Simulation summary

According to r2SCAN shifted to the HSE06 gap, Ba5Nb2O10 in Cmc2_1 has an onset of direct absorption at 1 per μm of 4.35 eV, a computed onset above band gap of 0.18 eV, an onset of direct absorption at 10 per μm of 5.21 eV, a direct absorption at 589 nm of 0.00 per μm and an efficiency of an ideal solar cell 0.5 μm thick by direct absorption of 0.0 %.
At the DFT (r2SCAN) level, La4YAg5 in P4/mmm shows a bulk modulus of 58 GPa.
According to r2SCAN+U, Ba3Fe2WO9 in P63mc has an electron mass (in the ab plane) of 3.2 m_e and an electron mass (along c) of 39 m_e.
According to r2SCAN+rVV10 shifted to the HSE06 gap, SiSe2 in P21/c has a refractive index at long wavelengths of 2.35, an electronic permittivity of 5.52, a refractive index at 589 nm of 2.46, a birefringence at long wavelengths of 0.139, a birefringence at 589 nm of 0.158 and a Abbe number of 16.
At the DFT (r2SCAN) level, Na3BaSi3 in P6_3/m shows a formation energy of -0.21 eV/atom.
At the r2SCAN+rVV10 level, GaTiSe3 in P2_1/m shows a largest spin moment within a sphere of 0.76 μB.
According to r2SCAN+rVV10, Zn2SnSb2 in I4cm has a mean interband ε2 from 800 to 2500 nm of 33.
According to DFT (r2SCAN), BaAg5Ga2 in Immm (remark: metallic, and in good metals electrons carry most of the heat) has a bulk over shear modulus of 3.34, a longitudinal sound speed of 3.35 km/s, a transverse sound speed of 1.55 km/s, a mean sound speed of 1.75 km/s, a Debye temperature of 187 K and a minimum lattice thermal conductivity of 0.47 W/(m K).
According to r2SCAN+rVV10, La8As3SeS4 in R-3m has an electrons per atom (filled shells, La 5d) of 2.0, an electrons per atom (filled shells, La 4f) of 0.2, a band centre from the Fermi level (filled shells, La 4f) of -2.39 eV, an electrons per atom (filled shells, As 4s) of 1.4, a band centre from the Fermi level (filled shells, As 4s) of -10.55 eV and an electrons per atom (filled shells, As 4p) of 3.7.
At the hybrid DFT (HSE06) level, Li3Tm3ZrSe8 in R-3m (remark: 4f levels left out) shows a computed least direct gap of 2.02 eV.
At the DFT (r2SCAN) level, NaNiMnTe3 in P2_1/m shows a volume of 26.0 Å³/atom.
At the DFT (r2SCAN) level, MnRh4Ir in Cmmm shows a bulk modulus of 251 GPa.